Simulation summary

Compound  System  Theory  Result
gaseous Pt(CH3)CpI2  -  ωB97X-D3(BJ)  net dipole moment 6.54 D
w-AlN  Mg replacing Al complexed with Li replacing Al, charge -1, spin 1, about Cs symmetry, nucleus: Li with 4 N at 1.92 to 2.23 Å, part of the defect, 2.15 Å from the atom with the most spin  hybrid DFT (HSE06)  site-projected net spin of p character (PAW sphere) 0.008 electrons